First-principles data

We ran HSE06 on the (11-20) face of Cu2UP2 (P-3m1, no. 164) (3.8 Å thick) (remark: doubtful) and found that its CBM depth below vacuum is 3.2 eV.

We ran r2SCAN on Co7RhZn4B4 (P1) and found that its ΔH_f is -0.1 eV atom⁻¹.

We ran r2SCAN on a neutral Al-on-Ga antisite (site 2 of 3) in Al3Ga3P5Sb (P3m1, no. 156) (vs. pure elements, 36 atoms/cell) and found that its formation energy E_f is -0.1 eV.

When Rh4Mn4ZrHf3Ge4 (P-43m, no. 215) is calculated with SOGGA11 (remark: doubtful: it includes the strain energy of another functional's geometry), the E_mix (ref. ZrMnRhGe and HfMnRhGe, both F-43m) is -0.524 meV per atom.

We ran HSE06 on Hg2MgTe3 (Cc, no. 9) and found that its V/N is 35 Å^3/atom.

When the (110) face of WCs2Br6 (Fm-3m, no. 225) (11.2 Å thick) is calculated with mBEEF, the average DOS within approximately ±0.2 eV of the Fermi level is 1.564 states/eV per atom.

When a neutral Hf vacancy defect (site 2 of 2) in a sheet of ZrHf2S4Se2 (simulation box of 36 atoms) is calculated with N12-SX (remark: doubtful), the CBM depth below vacuum is 6.6 eV.

We ran r2SCAN on the (010) surface of In3AlN2As2 (Cm) (3.6 Å film) and found that its E_vac − E_VBM is 5.5 eV.

We ran r2SCAN on a Co substitutional on Ta in TaTe4 (Cccm, no. 66) (on 1 of 8 sublattice sites) and found that its substitution energy E_sub is 1.6 eV.

We ran HSE06 on the (010) face of NiLa2Sb (Pnma, no. 62) (9.0 Å thick) and found that its calculated energy gap is 0.0 eV.

We ran r2SCAN+SOC on a Zr substitutional on Ti in Al2Ti (I4_1/amd, no. 141) (on 1 of 8 sublattice sites) and found that its average DOS within approximately ±0.4 eV of the Fermi level is 0.407 states/eV per atom.

We ran PBEsol+D3(BJ) on AlGa3N3P (R3m, no. 160) and found that its elastic stiffness constant C13 is 90.12 GPa, its elastic stiffness constant C33 is 302.5 GPa, its elastic stiffness constant C44 is 66.43 GPa, its Poisson's ratio (Voigt–Reuss–Hill average) is 0.292 and its empirical-model Hv is 11.76 GPa.

When a Ce substitutional on Ti in epsilon-Ti2N (P4_2/mnm, no. 136) (Ce doping level: 25%) is calculated with LDA, the average DOS within approximately ±0.4 eV of the Fermi level is 1.262 states/eV per atom.

When a (10-10)-oriented film of IrLa2 (~11 Å thick, outermost La replaced by Ce) is calculated with PBEsol+SOC, the magnetic moment is 0.2 μB/atom.

We ran HSE12 on a neutral Bi vacancy (site 1 of 2) in Y5SbBi4 (Immm) (30-atom cell) and found that its average DOS within approximately ±0.4 eV of the Fermi level is 0.152 states/eV per atom.

When a Sr substitutional on La in RhLa4 (I4_1/amd, no. 141) (on 1 of 24 sublattice sites) is calculated with r2SCAN, the substitution energy E_sub is 0.4 eV.

We ran r2SCAN on a Cd substitutional on Cu (6-fold site) in Cu7LaO12 (Im-3, no. 204) (on 1 of 14 sublattice sites) and found that its average DOS within approximately ±0.4 eV of the Fermi level is 0.352 states/eV per atom.

When a Ga substitutional on Si (site 2 of 2) in Pd2Si (P31m, no. 157) (on 1 of 9 sublattice sites) is calculated with r2SCAN+SOC (remark: doubtful: it includes the strain energy of another functional's geometry), the substitution energy E_sub is 0.0 eV.

We ran PBEsol on Fe3W2P (P6_3/mmc, no. 194) and found that its elastic stiffness constant C13 is 203.1 GPa, its elastic stiffness constant C33 is 389.8 GPa, its elastic stiffness constant C44 is 127.5 GPa, its maximum local spin moment is 0.733 Bohr magnetons, its Poisson's ratio (Voigt–Reuss–Hill average) is 0.332 and its polycrystalline longitudinal elastic wave velocity v_l is 5.728 km s⁻¹.

We ran HSE06 on a P substitutional on Se in SrSe2 (C2/c, no. 15) (on 1 of 16 sublattice sites) and found that its calculated largest spacing between adjacent energy levels near the Fermi level is 1.188 eV, its calculated HOMO-LUMO gap is 1.188 eV, its total magnetization of the cell is 1 Bohr magnetons and its maximum local spin moment is 0.316 Bohr magnetons.

When Nb2TeSe5 (Pm) is calculated with HSE06+D3(BJ), the calculated energy gap is 0.0 eV.

We ran revPBE0 on neutral O in an interstitial position in ZnAt2 (I-42d, no. 122) (simulation box of 30 atoms) and found that its calculated largest spacing between adjacent energy levels near the Fermi level is 3.072 eV and its calculated HOMO-LUMO gap is 3.072 eV.

We ran LDA on a neutral Pb vacancy defect in SnPb2MgS4 (P-1, no. 2) (simulation box of 32 atoms) and found that its calculated largest spacing between adjacent energy levels near the Fermi level is 0.422 eV and its calculated HOMO-LUMO gap is 0.422 eV.

When Au substituting for Ge in HfGeO4 (I41/a) (1 in 4) is calculated with MS0, the total magnetization of the cell is 1 Bohr magnetons and the maximum local spin moment is 0.374 Bohr magnetons.